compound & case & theory & remark & z_max(molecules) − z_max(uncoated surface), excluding H atoms [Å] \\
\hline
(110) face of bare molybdenum & ordered monolayer of the carboxylic acid C13H10O2 (R-COOH → RCOO* + ½ H2, R = biphenyl-4-yl), 2-molecule cell, 4.09 molecules/nm² & rev-vdW-DF2 & this kind of calculation missed its lab check; a carboxylate has bent over, and binds through its carbon too & 9.4 \\
(0001) face of bare ruthenium & ordered monolayer of the thiol C7H8S (R-SH → RS* + ½ H2, R = benzyl), 2-molecule cell, 4.54 molecules/nm² & rev-vdW-DF2 & this kind of calculation missed its lab check & 6.7 \\
(110) face of bare tungsten & ordered monolayer of the phosphonic acid C12H11O3P (R-PO(OH)2 → RPO3H* + ½ H2, R = biphenyl-4-yl), 2-molecule cell, 4.04 molecules/nm² & rev-vdW-DF2 & this kind of calculation missed its lab check & 11.4 \\
bare monoclinic HfO2(-111) & ordered monolayer of the sulfonic acid C8H18O3S (R-SO3H → RSO3* + H*, R = octyl, H* on a surface anion), 4.58 molecules per nm², 2 per cell & rev-vdW-DF2 & this kind of calculation missed its lab check & 10.6 \\